Calculated properties

[r²SCAN+U] CaVP2O7 in P-1: minimum phosphorus–oxygen bond distance d_min = 1.50 Å, minimum vanadium–oxygen bond distance d_min = 2.15 Å, minimum calcium–oxygen bond distance d_min = 2.31 Å